ordered K0.5Na0.5AuH3 [P4/nmm, No. 129] by r2SCAN => magnetic moment 0.00 μ_B/atom